DFT results

Formula; Symmetry; Functional; Remark; Result; measured
zincblende ZnSe; F-43m; r2SCAN; doubtful; "isotropic average of the lattice thermal conductivity tensor at 300 K 19.59 W/m·K; isotropic average of the lattice thermal conductivity tensor at 300 K in the absence of isotopic disorder 20.80 W/m·K"; thermal conductivity = 18 W/(m K) (cubic, single crystal)
rhombohedral ordered CdS₀.₂Te₀.₈; R3m; PET-MAD-S 1.6 (machine-learned potential); -; "isotropic average of the lattice thermal conductivity tensor at 300 K 2.953 W/m·K; lattice thermal conductivity κ_⊥ (normal to c) at 300 K 2.953 W/m·K; isotropic average of the lattice thermal conductivity tensor at 300 K in the absence of isotopic disorder 2.983 W/m·K"; -